Computed values

Formula  Space group  System  measured  Theory  Result
NaMnSb  No. 63  -  -  r2SCAN+rVV10  electron effective mass for density of states calculations 1.85 mₑ; minimum directional electron effective mass 0.74 mₑ; maximum directional electron effective mass 1.81 mₑ; splitting between the lowest and next conduction bands at the conduction band minimum 0.17 eV; hole density-of-states effective mass 1.46 mₑ; effective hole mass m_h* along the direction of smallest mass 0.20 mₑ
BaBC3N3(CN)  C2/m  -  -  DFT (r2SCAN)  electronic part of the relative permittivity (ε_el) 2.60; lowest zone-centre optical mode frequency -188 1/cm; highest zone-centre vibrational frequency including the LO shift 2272 1/cm
Sr2CaSb2  No. 164  -  -  DFT (r2SCAN)  E_form -1.19 eV/atom
ZrOsTe  F-43m  -  -  DFT-PBE  density 10.58 g/cc; E_hull (compound itself excluded from the hull) 220 meV atom⁻¹; crystal binding energy relative to isolated atoms 6.10 eV/atom; D(E_F) 0.01 per eV per atom
Au2MnAl  No. 225  -  -  DFT (r2SCAN)  calculated band gap 0.00 eV
HgPO3Br  No. 4  -  -  hybrid DFT (HSE06)  calculated band gap 3.54 eV
Ca4Pd3H9  No. 71  -  -  r2SCAN+rVV10  largest plasma energy ħω_p along any direction 4.80 eV; ħω_p,max − ħω_p,min 2.02 eV
Tl2CoFeO6  No. 146  -  -  r2SCAN+U  net magnetization 0.50 μB per atom
cubic double perovskite barium zinc tungstate  -  -  -  hybrid DFT (HSE06)  calculated band gap 4.51 eV
LuTaC2  No. 166  -  -  DFT-PBEsol  phonon-limited resistivity along the most conductive direction at 300 K 18.35 uOhm cm; ratio of the resistivity along the least conductive direction to that along the most conductive 1.21; ρ_ph(77 K) from Ziman's resistivity formula 2.04 uOhm cm; phonon-limited temperature coefficient of resistivity α (300 K) 0.47 % per K; electron mean free time in the Drude model at 300 K 20.7 fs; unscreened plasma energy ħω_p calculated with the PBEsol functional 3.38 eV
KVO2(OH)2  Fdd2  -  -  G0W0 from r2SCAN  minimum direct G0W0 band gap (r2SCAN starting point) 6.99 eV; G₀W₀/r²SCAN gap difference E_g(direct) − E_g(fundamental) 0.00 eV
K2HfAs2O6  No. 166  -  -  G0W0 with the Bethe-Salpeter equation (from r2SCAN)  lowest G₀W₀-BSE excitation energy at Q = 0 5.44 eV; calculated E_b of the optical-gap exciton 0.89 eV
AgSn4Te4I  I4/m  temperature: 600  -  PET-OMAD, anharmonic (SCPH), on a structure that the potential relaxed and DFT didn't  lowest static mode wavenumber in the superlattice at 600 K from SCPH using a machine-learned force field 17 1/cm; static-limit frequency of the lowest-lying mode that doubles the unit cell, from SCPH at 600 K with a machine-learned force field 22 1/cm; static frequency of the lowest-lying zone-centre optic mode at 600 K by SCPH with a machine-learning interatomic potential 27 1/cm; static SCPH frequency of the lowest zone-center optical mode (when polar) at 600 K using an MLIP 27 1/cm; SCPH anharmonicity score at 600 K computed with a machine-learned interatomic potential 0.51; SCPH atomic volume at 600 K using a machine learning interatomic potential 31.49 Å³/atom
cadmium indium sulfide  No. 227  -  density 4.93 g/cm³ (spinel)  DFT (r2SCAN)  density 4.80 g/cc; E_hull (compound itself excluded from the hull) -35 meV atom⁻¹; crystal binding energy relative to isolated atoms 3.34 eV/atom
ScMgNiIn  F-43m  -  -  DFT (r2SCAN)  volume 17.3 Å³/atom
TiPN3  No. 26  -  -  DFT (r2SCAN)  ε_∞ (r2SCAN) 6.97
lead fluoride  No. 186  -  PbF2 (CaF2 type, Fm-3m): band gap 5.0 eV (approximate)  DFT (r2SCAN)  calculated smallest direct gap 4.96 eV
SrNiPF  No. 129  -  -  DFT-PBEsol  electrical resistivity at 300 K 52.1 uOhm cm
HgHCO3  No. 12  -  -  the Bethe-Salpeter equation (on r2SCAN's bands)  S_1 exciton binding energy (BSE) 1.121 eV; splitting between the lowest singlet and the first non-dark singlet 0.000 meV; E(S_1) − E(T_1) 664.6 meV
MgCoRhO4  No. 74  -  -  DFT (r2SCAN)  density 5.77 g/cc; E_hull (compound itself excluded from the hull) 8 meV atom⁻¹; crystal binding energy relative to isolated atoms 4.98 eV/atom
Cs2AgRhF6  No. 225  -  -  r2SCAN+rVV10  volume 16.9 Å³/atom
Li4CuCl5  No. 15  -  -  r2SCAN+rVV10, averaged at 300 K  mean hole effective mass m_h* 1.16 mₑ
ScZr2O5Br  No. 31  -  -  r2SCAN+D4  static dielectric constant ε_0 15.4
RbNaGe2I6  No. 146  -  -  DFT (r2SCAN)  net magnetization 0.00 μB per atom